Computed values

Compound & Space group & System & Functional & Remark & Result \\
\hline
gas-phase dissociation RhMeF2 → RhMeF + F & - & - & ωB97M-V//ωB97X-D3(BJ) & not checked against measurements & 0 K bond dissociation energy 3.95 eV \\
Σ9 (114)[1-10] symmetric tilt grain boundary in CsCl-type IrAl & - & - & PBEsol + Landauer transport & the same calculation in r2SCAN missed its lab check on pure metals' clean boundaries & RA product 7.15 fΩ m²; mean electron reflection probability 70.4 %; area-normalized Landauer conductance 0.09849 ×10¹⁵ S/m² \\
P42/nmc ZrO$_2$ containing 6.25 cation% Y, compensating O vacancies on 1.56% and further uncompensated O vacancies on 1.56% of the O sites & - & fully relaxed, single Zr$_{30}$Y$_2$O$_{62}$ SQS & HSE06 & not checked against measurements & calculated energy gap (counting any defect levels) 2.06 eV \\
tetragonal ZrO$_2$ & - & point defect $\mathrm{Ti_{Zr}}$ & DD-RSH-CAM & this charge state isn't settled & distance between Ti and its nearest neighbor O in the +2 charge state 1.83 angstrom; displacement of Ti from the lattice site in charge state +2 0.43 angstrom; distance between Ti and its nearest neighbor O in the 0 charge state 1.86 angstrom; displacement of Ti from the lattice site in charge state 0 0.00 angstrom; distance between Ti and its nearest neighbor O in the -1 charge state 2.01 angstrom; displacement of Ti from the lattice site in charge state -1 0.00 angstrom \\
bare Cu(111) surface & - & reaction HfCp(NMe2)3 → C11H22HfN3* + H* (by C-H scission; HfCp(NMe2)3 = (cyclopentadienyl)tris(dimethylamido)hafnium) at a full inhibitor layer of methanesulfonic acid (bound by MeSO3H → CH3SO3* + ½ H2; 5.4 per nm²), in-plane cell area 1.48 nm², pressure of the gas 10 Pa & transition-state theory on r2SCAN+rVV10 & not checked against measurements; a spectator ligand has slipped on or left its metal; an unconfirmed saddle; the inhibitors move aside, over an unknown barrier; the reference layer relaxed to a lower form; with estimated vibrations & k$_B$ T² d ln k/dT for the reaction from the adsorbed state at 250 °C 1.62 eV; log10(ν / s⁻¹) of the reaction out of the adsorbed state at 250 °C 12.7; log10(k/s⁻¹) from the adsorbed state at 250 °C -2.9; log10 of the reverse rate constant in s⁻¹ at 250 °C 1.9; log10 of the probability of reaction per gas-surface collision at 250 °C -16.0 \\
the reaction CH3C(CH3)N* + O* → CH3C(CH2)N* + OH* on W(110) & - & - & harmonic transition-state theory on rev-vdW-DF2 & this method missed its lab check on barriers & log10 of the forward rate constant in site⁻¹ s⁻¹ at 200 °C and unit coverages -0.3; log10 of the forward rate constant in site⁻¹ s⁻¹ at 300 °C and unit coverages 1.9; log10 of the forward rate constant in site⁻¹ s⁻¹ at 400 °C and unit coverages 3.5; log10 of the reverse reaction rate per site in s⁻¹ at unit coverages and 300 °C 7.2 \\
the aqueous cleavage of the Ga-As bond of GaCl2(H2O)-AsH2 (a cluster model of GaAs) by OH⁻ & - & 3 further explicit waters, etchant at 1 mol/L, hydrolysis & PBE0-D3(BJ)/SMD//B3LYP-D4 & this method missed its lab check; in ωB97M-V/SMD it lies below a neighboring minimum, so is no barrier from that side; includes the metal's uptake of water; the metal may hold too few waters & G$_{rel}$ of the 2nd TS (H transfer, 25 °C, reference: reactants at infinite separation) 16.0 kJ/mol \\
one Li atom on free-standing monolayer 1H-WSe2 with two neighbouring Se vacancies in the upper face & - & at the transition state for passing through & r2SCAN+rVV10 & - & deformation energy of the sheet 3.75 eV \\
AlPt & P2$_1$3 & freestanding [100]-oriented nanowire, 1.2 nm in diameter,, 38 atoms per unit cell, composition Al$_{19}$Pt$_{19}$ & PBEsol + non-self-consistent spin-orbit coupling on rescaled r2SCAN geometries & - & DOS at E$_F$ 0.386 states/(eV atom) \\
a-InGaZnO$_4$ cooled at a rate of 270 × 10¹² K/s & - & O vacancy (charge +1; the missing O was bonded to 2 In and 1 Ga; nearest metals Ga at 1.8 Å, In at 2.0 Å, In at 2.5 Å, Ga at 3.5 Å and In at 3.5 Å) & LAK on r2SCAN geometries & not checked against measurements; a learned potential made the glass; this form is never the stable one in HSE06 & overall ESR hyperfine broadening from In, Ga and H nuclei (standard deviation σ) 95.0 mT; second-moment width √M$_2$ of the full In, Ga and H ESR hyperfine envelope omitting the nucleus with the largest share of M$_2$ 33.0 mT; normalized participation ratio of the spin density (~170-atom cell) 0.036 \\
SiO$_2$ on strained Si$_{0.5}$Ge$_{0.5}$(001), lattice-matched in-plane to Si & - & Si dangling bond (backed by two Si and one Ge, a centre of the Pb family) near the interface, 0.9 Å from interface 1 on the Si$_{0.5}$Ge$_{0.5}$ side & HISS & one site in one model; one charge is only metastable; the same calculation in HSE06 failed its lab check on Si and SiC & (+1/0) charge transition level above the VBM of Si$_{0.5}$Ge$_{0.5}$ -0.34 eV \\
amorphous SiO$_2$ with a methylated surface, used as a model of SiOCH, having 2.8 Si-CH$_3$ and 1.4 OH per square nanometer & - & reaction O-[C5H15N2Si]* + Ru(EtCp)2 → O-Ru(EtCp)* + [C5H15N2Si]EtCp (Ru(EtCp)2 = bis(ethylcyclopentadienyl)ruthenium) at a full inhibitor layer of tris(dimethylamino)(methyl)silane (bound by SiMe(NMe2)3 + H* → SiC5H15N2* + C2H7N; 0.7 per nm²), in-plane cell area 1.45 nm², pressure of the gas 10 Pa & transition-state theory on HSE06-D3(BJ)//r2SCAN+rVV10 & not checked against measurements; from a constrained structure, not a true saddle; one patch of a glass that a learned potential made; the slab may have a lower form; with estimated vibrations & log10(k/s⁻¹) from the adsorbed state at 250 °C -29.4 \\